Simulation summary

At the r2SCAN level, the point defect O_{i} in Rb2Ba22Si8O39 (P4/m, No. 83) shows a V(host + one O atom) − V(host) of -2.8 Å³ and a change in total cell magnetisation on addition of one oxygen atom of 2 μ_B.